We ran r2SCANh on BaCl5In2Li (P-42m) and found that its theoretical band-gap energy is 3.75 eV.
We ran DD-r2SCANH with spin-orbit coupling on LiZnP (F-43m) and found that its theoretical band-gap energy is 2.10 eV. In experiments on LiZnP (F-43m), the band gap is 2.04 eV (half-Heusler).
We ran hybrid DFT (HSE06) on F6InLiRb2 (Fm-3m) and found that its theoretical band-gap energy is 7.84 eV.
We ran HSEsol on Cl3CsGe (Cmc2_1) and found that its theoretical band-gap energy is 4.70 eV.
We ran DFT (r2SCAN) on N4U2V (I4/mmm) (treated as non-magnetic) and found that its theoretical band-gap energy is 0.00 eV.
When AsGeLi9S (Imm2) is calculated with hybrid DFT (HSE06), the theoretical band-gap energy is 0.49 eV.
When Cu2AlBS4 (I-4) is calculated with hybrid DFT (HSE06), the theoretical band-gap energy is 2.98 eV.
We ran DFT (r2SCAN) on Ca5Cd2Pd (Fmmm) and found that its theoretical band-gap energy is 0.00 eV.